Computed values

According to r2SCAN+rVV10, the band of the O-C stretch of CH3 bonded to O (the 2nd highest in wavenumber of 3 such; one mode per cell) at the reacting site before the step O-Hf(OMe)3* + H2S → O-Hf(OMe)2(SH)* + MeOH (earlier: Hf(OMe)4 monomer binds at O-H and loses OMe as MeOH) on SiO₂(101) (α-cristobalite, 4.9 single silanols/nm²) (computational cell 1.6 nm² in area) (remark: not checked against measurements) has an IR band intensity per simulation cell (electric field along the surface normal) of 50 km/mol.